{"compound": "GdHBr", "space_group": "R-3m", "method": "r2SCAN+rVV10", "volume [Å³/atom]": 21}